Calculations on atomic N adsorbed on hydroxylated β-Ga2O3(010), with 5.8 terminal OH and 5.8 bridging OH per nm² (coverage 0.73 per nm², reacted: NOH (with OH from the surface, on Ga)) with r²SCAN+rVV10 (remark: not checked against measurements; other products may be lower) yield a reactive adsorption energy from the gas (negative if exothermic) of -1.70 eV.
Calculations on atomic carbon incorporated interstitially just below the (0001)-oriented Ru surface (1.7 C/nm², most stable site at a depth of 2.15–4.3 Å) with rev-vdW-DF2 yield a height of C above the clean surface's top atoms of -3.10 Å, a distance from C to the nearest Ru of 2.00 Å and a Bader charge of C of -0.78 e.
Calculations on the O atom (of those within 4 Å) whose 1s level changes most at an O vacancy holding one H (charge +1) in amorphous In-Ga-Zn-O (In:Ga:Zn = 3:2:1) with HSE06 on r²SCAN geometries (remark: such values missed their lab check; a learned potential made the glass; some sites include a lasting rearrangement of the glass) yield a size of the quadrupole coupling C_Q of ¹⁷O (mean over 6 sites) of 4.07 MHz, a size of the quadrupole coupling C_Q of ¹⁷O (lowest of 6 sites) of 1.00 MHz, a size of the quadrupole coupling C_Q of ¹⁷O (highest of 6 sites) of 6.04 MHz and a scatter (1σ) of the size of the quadrupole coupling C_Q of ¹⁷O (over 6 sites) of 2.17 MHz.
With r²SCAN, we obtain for the carbon–oxygen complex (C_i–O_i) in 4H-SiC (4H host, defect of charge +2 at the C site having 4 Si atoms between 1.88 and 1.90 Å away) (remark: such values missed their lab check) an initial-state C 1s binding-energy shift from the perfect crystal (one atom 3.3 Å from the defect's centre) of 0.64 eV and an initial-state C 1s binding-energy shift from the perfect crystal (mean over 2 atoms 3.8 Å from the defect's centre) of 0.78 eV.
With PBEsol ΔSCF on HSE06 geometries, we obtain for an added Cl atom (bonded to 1 Si at 2.03 Å; 2.7 Å into the amorphous SiO2 from the interface) at a Si dangling bond (backed by three O) with added Cl (charge 0; 2.9 Å into the amorphous SiO2 from the interface) in a stack of SiO2 on Si(001) (remark: atoms' shifts narrowly missed their lab check; one small model of the interface) a core-level Cl 2p3/2 binding energy (from the valence band maximum of Si, calibrated to one measured line) of 200.19 eV.
Calculations on a Ga atom (with a share of the trapped electrons; neighbours O at 1.92, 1.94 and 2.04 Å; nearest metal In at 2.76 Å; 1.43 Å from the defect) at an O vacancy holding one H (charge -1; as H on metal; the missing O was bonded to 3 In and 1 Ga; nearest metals Ga at 1.4 Å, In at 2.0 Å, In at 2.5 Å, In at 3.6 Å and Ga at 3.9 Å) in amorphous In-Ga-Zn-O (In:Ga:Zn = 3:1:1) with r²SCAN (remark: a learned potential made the glass; metals trap two of the electrons, and in HSE06 such forms are almost never as stable as charge +1) yield a gain of s electrons in the atom's sphere (relative to the same atom without the defect) of 0.14.
Calculations on the etch step (*Si)GeF3 + *Si-F → *Si + *Si + GeF4(g) (GeF4 leaving, with a neighbour's F; once the site has reacted with 2 F2) on Si0.5Ge0.5(100)-(2×1), with one F on each dimer atom (at a site where one Ge atom starts bonded to F at 1.70, F at 1.74, F at 1.75, Si at 2.38 Å, 1.22 nm² cell) with RPBE//r²SCAN+rVV10 (remark: not checked against measurements; one random arrangement of the alloy; other bonds change too) yield a reaction energy (to the adsorbed products, before desorption) of 1.31 eV.
With optB88-vdW//r²SCAN+rVV10, we obtain for the reaction BuCHCH2 → C6H12(CH3)* (in which the surface's Si-C bond parts, with what it took from the surface in brackets; BuCHCH2 = 1-hexene) on methylated a-SiO2 slab modeling SiOCH, bearing 2.8 Si-CH3 groups and 1.4 OH groups per nm² (supercell area of 1.45 nm²) (remark: not checked against measurements; one patch of a glass that a learned potential made; the slab may have a lower form) a reaction energy (from the separated reactants to the adsorbed products) of -1.23 eV.
With r²SCAN+rVV10 on rescaled rev-vdW-DF2 geometries, we obtain for Si-substituted RhAl(110) (one Al replaced in the terminating Al/Rh plane) (remark: the same calculation in rev-vdW-DF2 missed its lab check on pure metals) a substitution energy (Si taken from solid Si, Al returned to solid Al) of 0.28 eV and a segregation energy (from the like site 4.3 Å deep, negative if this site is favored) of -0.53 eV.
With HSE06 on r²SCAN geometries, we obtain for an O atom (bonded to 2 In, 1 Ga and 1 Zn at 1.89 to 2.48 Å) in amorphous In-Ga-Zn oxide (In:Ga:Zn = 5:1:6) (defect-free, quenched sample 4) (remark: such values missed their lab check; a learned potential made the glass) a quadrupole coupling C_Q of ¹⁷O of -2.85 MHz.
Calculations on a gain peak (mostly the symmetric C-H stretch of CH3 bonded to Al) in the infrared difference spectrum (after less before, reacting groups only, field normal to the surface, 20 cm-1 line width) of the step Si-H* + AlMe3 → Si-AlMe2* + CH4 on H-terminated Si(100)-(2×1) (one H per dimer atom) (simulation cell of 1.2 nm²) with r²SCAN+rVV10 (remark: the product may have lower forms) yield a harmonic wavenumber of 2994 cm-1.
With r²SCAN+rVV10, we obtain for lone Fe atom on a substrate-free pristine hexagonal bilayer SiO2 membrane (remark: not checked against measurements) a barrier to pass through the sheet from where it lands of 0.41 eV.
With ωB97X-D3(BJ), we obtain for gaseous TaO2⁻ (singlet, anion of: tantalum dioxide) a Hirshfeld charge on the Ta atom of 0.04 e and a Hirshfeld charge on each O atom of -0.52 e.
Calculations on an extra Tl atom in amorphous Si3N4 (charge +1, mean over cells' lowest sites) with r²SCAN (remark: a learned potential made the glass; the guest binds to a flaw of the glass in some cells) yield a Bader charge of Tl of 0.64 e and a net spin moment of 0 μB.
With r²SCAN, we obtain for one H substituting for O in amorphous In-Ga-Zn oxide (In:Ga:Zn = 2:1:3) (site average) (remark: a learned potential made the glass; not checked against measurements) a reaction energy per H of filling the vacancy from H2 gas (negative if favourable) (charge 0 when empty and +1 when filled, Fermi level at the conduction band minimum) of -0.71 eV and a reaction energy per H of filling the vacancy from H2 gas (negative if favourable) (charge +2 when empty and +1 when filled, Fermi level at the conduction band minimum) of -0.24 eV.
With HSE06 on r²SCAN+rVV10 cells, we obtain for the amorphous phase of La2Si2O7 (remark: a learned potential made the glass) a computed gap with tail states of 6.01 eV.
With r²SCAN + harmonic transition-state theory, we obtain for a Si dangling bond with three Si back-bonds in the near-interface region of Si(001) covered by Al2O3 (0.9 Å into the Si from interface 1, the upper (001) face of Si against Al2O3, total charge 0, reaction: Si• + NH3 → Si-NH2 + H) (remark: one path at one site in one model; the bonds that change differ from those named; the released atom ends up bonded, not free; only H's modes are counted; no tunnelling; not checked against measurements) a kinetic isotope effect on the forward rate, hydrogen over deuterium (at 125 °C) of 7.2 and a kinetic isotope effect on the forward rate, hydrogen over deuterium (at 400 °C) of 3.1.
With r²SCAN on r²SCAN+rVV10 geometries, we obtain for a surface Al atom (bonded to 3 O, and to Cl of the adsorbate; 0.4 Å above the adsorbate-free surface's top heavy atom) beside intact adsorbed AlMe2Cl on clean (0001) face of Al2O3 in the alpha phase (at a coverage of 0.73/nm²) a Bader charge of Al (ground state) of 2.46 e and a Bader charge of Al (with the core hole, counting its charge) of 2.88 e.
With scalar-relativistic r²SCAN, we obtain for an isolated system of one neutral silver atom and one neutral cadmium atom (energetically most favorable electronic state identified) an energy of the next electron configuration found above the lowest (0.35 Å apart) of 0.82 eV, an energy of the next electron configuration found above the lowest (0.4 Å apart) of 0.35 eV, an energy of the next electron configuration found above the lowest (0.45 Å apart) of 0.01 eV, an energy of the next electron configuration found above the lowest (0.5 Å apart) of 0.72 eV, an energy of the next electron configuration found above the lowest (1 Å apart) of 0.88 eV and an energy of the next electron configuration found above the lowest (1.2 Å apart) of 0.01 eV.
Calculations on bis(cyclopentadienyl)dihydridomolybdenum adsorbed on a full inhibitor layer of bis(dimethylamino)dimethylsilane (bound by SiMe2(NMe2)2 → SiC4H12N* + C2H6N*; 1.3 per nm²), less one molecule per cell, on W(110) (clean surface) (supercell area of 1.48 nm²) with transition-state theory on r²SCAN+rVV10 (remark: not checked against measurements; with estimated vibrations) yield a Arrhenius activation energy of molecular desorption (250 °C) of 4.80 eV, a log10 of the prefactor of molecular desorption in s⁻¹ (250 °C) of 17.9, a log10 of the rate constant of molecular desorption in s⁻¹ (150 °C) of -39.3, a log10 of the rate constant of molecular desorption in s⁻¹ (250 °C) of -28.3 and a log10 of the rate constant of molecular desorption in s⁻¹ (350 °C) of -20.9.
With LDA, we obtain for TiO2:Lu,H (rutile, 1 Lu_Ti + 1 H_i in 8 f.u.) (lowest in energy of the configurations sampled, zero-stress P1 structure, undistorted rutile axes a ≤ b, monodomain at 0 K with strain held fixed) (remark: the same calculation in r2SCAN+rVV10 missed its lab check; undoped rutile TiO2 comes out much too soft) a permittivity between fields of ±1 MV/cm (along c) of 81.1, a polarization induced by 1 MV/cm (along c, in the stiffer sense) of 7.02 μC/cm², an energy density stored at 1 MV/cm (along c, in the stiffer sense) of 3.48 J/cm³, a polarization induced by 1 MV/cm (along c, in the softer sense) of 7.16 μC/cm² and an energy density stored at 1 MV/cm (along c, in the softer sense) of 3.58 J/cm³.
Calculations on the reaction Nb(N(CH3)2)5(g) + 4 SiH3Cl(g) → NbSi2(s) + 5 CH3NCH2(g) + 2 SiCl2(g) + 17/2 H2(g) with optB88-vdW//rev-vdW-DF2 (remark: this method missed its lab check, putting depositions too far uphill) yield an electronic reaction energy of 7.76 eV, a reaction free energy with each gas at 1 bar (200 °C) of -0.27 eV, a reaction free energy with each gas at 1 bar (300 °C) of -1.70 eV and a reaction free energy with each gas at 1 bar (400 °C) of -3.14 eV.
Calculations on Al(N(CH3)2)2Cp adsorbed on Al/Sc-terminated Al3Sc(111) with rev-vdW-DF2 (remark: this method missed its lab check) yield a formation energy (against Al(N(CH3)2)2Cp(g)) of -2.16 eV and a formation energy (against Al(s), CH4(g), NH3(g) and H2(g)) of 7.07 eV.
With RPBE//rev-vdW-DF2, we obtain for the reaction Co(CH3CH(CH2)CH3)Cl* + H* → CoCl* + CH3CH(CH3)CH3* on Al/Co-terminated CoAl(110) (remark: the program warned about an electronic state) an activation barrier from the separately adsorbed reactants of 0.45 eV.
With r²SCAN, we obtain for ZrO2 with the monoclinic P21/c structure, Lu acceptors on 18.8% of the cation sublattice, O-site vacancies (4.69%) providing charge compensation (stress-free, Zr26Lu6O61 SQS supercell, one configuration) (remark: not checked against measurements; the polar phase is strongly distorted; the monoclinic phase is strongly distorted) an energy relative to the polar Pca21 phase of -30.7 meV per formula unit.
Calculations on the ligand transfer F* + Si(CH3)4 → CH3* + SiF(CH3)3, which hands CH3 to a top Zr atom (originally bonded to 5 F and 3 O) on fluorinated m-ZrO2(-111) with 18.0 F/nm² (cell area 1.33 nm²) with HSE06-D3(BJ)//r²SCAN+rVV10 (remark: r2SCAN+rVV10 missed its lab check on barriers; a higher saddle may lie on the way; a lower path may exist; other bonds change too; the starting site has a lower form; the surface is metastable, as it has a lower form) yield an activation barrier (from the adsorbed state) of 1.58 eV, a transition-state energy (relative to the separated reactants) of 1.08 eV and a reverse barrier (from the adsorbed products) of 1.06 eV.
With transition-state theory on HSE06-D3(BJ)//r²SCAN+rVV10, we obtain for the reaction C2F3O2* + H* → CHF3 + CO2* at a full inhibitor layer of CF3COOH (bound by CF3COOH + NH2* → C2O2F3* + NH3; 3.4 per nm²) on a-Si3N4 with an areal density of 4.3 per nm² for NH2 and 4.3 per nm² for NH (supercell area of 1.16 nm²) (remark: r2SCAN+rVV10 missed its lab check on layers' densities and losses; its edge-sharing tetrahedra may be unusually reactive; one patch of a glass that a learned potential made; the loss may only thin the layer; the slab has a lower form) a log10 of the net rate per site in s⁻¹, ignoring competing reactions (150 °C) of -22.2, a log10 of the net rate per site in s⁻¹, ignoring competing reactions (250 °C) of -15.3, a log10 of the net rate per site in s⁻¹, ignoring competing reactions (350 °C) of -10.7 and a log10 of the net rate per site in s⁻¹, ignoring competing reactions (450 °C) of -7.3.
Calculations on F migration by the interstitial mechanism in ZrSiO4 (I41/amd) (path: the lowest for long-range travel along one line, charge -1) with r²SCAN (remark: not checked against measurements) yield a migration barrier of 0.13 eV.
With B2GP-PLYP-D3(BJ)//ωB97X-D3(BJ), we obtain for the reaction GeH2(CF3)(g) + e⁻ → GeH2⁻(g) + CF3(g) (remark: not checked against measurements) a thermochemical threshold energy at 0 K of 1.06 eV.
With ωB97M-V//ωB97X-D3(BJ), we obtain for the gas-phase dissociative electron attachment e⁻ + SiMe3(CH2Ph) → SiMe2(CH2Ph)⁻ + CH3 (remark: not checked against measurements) a thermochemical threshold energy at 0 K of 2.82 eV.
With r²SCAN+rVV10, we obtain for In-for-Se substitution in a freestanding monolayer of InSe (remark: not checked against measurements) a formation energy when neutral (from solid In and solid Se) of 3.18 eV, a formation energy when neutral (In-rich) of 1.98 eV and a formation energy when neutral (Se-rich) of 4.38 eV.
Calculations on an O atom (bonded to 4 In; 3.74 Å from the defect) at an O vacancy holding two H (charge 0; as two H on metals; the missing O was bonded to 3 In; nearest metals In at 1.9 Å, In at 2.1 Å, In at 2.1 Å, In at 3.7 Å and In at 3.7 Å) in amorphous indium-gallium oxide (3:1 In:Ga) with HSE06 on r²SCAN geometries (remark: such values missed their lab check; a learned potential made the glass) yield a quadrupole coupling C_Q of ¹⁷O of -1.77 MHz.